First-principles data

C2TaW (P6_3/mmc, hexagonal)
functional: DFT-r2SCAN
formation enthalpy: -0.24 eV per atom

Ac2Na2S5Zn (P3m1, trigonal)
functional: DFT-HSE06
calculated minimum direct band gap: 2.90 eV

PtSr (Pm-3m, cubic)
functional: DFT-r2SCAN
density: 9.58 g/cm³
energy above the convex hull of competing phases: 113 meV per atom
E_coh: 4.53 eV per atom
DOS at the Fermi level: 0.14 per eV per atom

C15 Co2Lu
functional: DFT-PBE
net magnetic moment μ: 0.65 μ_B/atom